formula; case; functional; remark; binding energy Eb of the molybdenum 3d5/2 level with respect to the Fermi energy after calibration to one experimental line [eV]; EB(Mo 3d5/2) − EB(substrate Mo 3d5/2) [eV]
adsorbate-free Mo(110); "surface Mo atom (bonded to H and 10 Mo; level with the adsorbate-free surface's top heavy atom; one of 2 alike) beside the adsorbed product of the step C5H5* → C5H4* + H* (earlier: Cp is adsorbed alone), coverage 0.89 per nm²"; PBEsol ΔSCF on r2SCAN+rVV10 geometries; "its lab check passed, but had no case like this; the product may have lower forms"; 227.72; -0.17